{"compound": "triclinic La6Sb2AsTe3", "space_group": "P-1", "system": "neutral As on the Sb site, 36-atom cell", "method": "HSE06", "DOS within ~0.4 eV of E_F [states/eV per atom]": 0.351}
{"compound": "ZrNbW2N4", "space_group": "P-6m2", "system": "(11-20) surface, 7.3 Å film", "method": "vdW-DF-cx", "remark": "doubtful: it includes the strain energy of another functional's geometry", "surface energy γ [J/m²]": 2.50}
{"compound": "trigonal PdNiAuIn2", "space_group": "P3m1", "method": "HSE06", "cell volume per atom [Å^3/atom]": 18.0}
{"compound": "orthorhombic La4PtNi3", "space_group": "Pmm2", "method": "PBEsol", "ΔH_f [eV per atom]": -0.49}
{"compound": "monoclinic Sr2InSn", "space_group": "P21/m", "system": "La substitutional on Sr (next to 4 In and 3 Sn), 1 in 16", "method": "PBEsol", "DOS within ~0.4 eV of E_F [states/eV per atom]": 0.565}
{"compound": "orthorhombic Cu3VSe2Te2", "space_group": "Cmm2", "system": "neutral Cu on the Te site, 32-atom cell", "method": "PBEsol", "M_tot per cell [μ_B]": 1, "largest local spin magnetic moment μ_spin [μ_B]": 0.628}
{"compound": "rhombohedral CaHgBr2", "space_group": "R-3m", "system": "(11-20) face, 18.7 Å film", "method": "HSE06", "remark": "doubtful: the result may owe much to the strain of another method's geometry", "calculated lowest direct band-gap energy E_dir [eV]": 2.073}
{"compound": "Fe6Pt5Ni", "space_group": "Immm", "system": "(001) surface, 16.9 Å film", "method": "PBEsol", "magnetic moment per atom [μ_B/atom]": 1.66}
{"compound": "monoclinic Ta2Mo2WCrN6", "space_group": "Cm", "method": "r2SCAN", "ΔH_f [eV per atom]": -0.66}
{"compound": "tetragonal Sr2MgIn7", "space_group": "P-4m2", "system": "Sn substitutional on In (site 2 of 5), 1 in 28", "method": "PBEsol", "ΔE_sub [eV]": 0.16}
{"compound": "orthorhombic MgInBi", "space_group": "Pnma", "method": "r2SCAN", "cell volume per atom [Å^3/atom]": 28.5}
{"compound": "CrRh2", "space_group": "P63/mmc", "method": "PET-OMat-S (machine-learned potential)", "isotropic shear modulus μ (Hill approximation) [GPa]": 134.1, "VRH Young's modulus [GPa]": 338.8, "C11 [GPa]": 457.1, "C12 [GPa]": 162.1, "C13 [GPa]": 116.2, "C33 [GPa]": 447.6}